Compound  Symmetry  Functional  Remark  Heat of formation [eV per atom]
tetragonal intermetallic AuCu₄Zn₄  I4/mmm  optB88-vdW  doubtful: it includes the strain energy of another functional's geometry  -0.07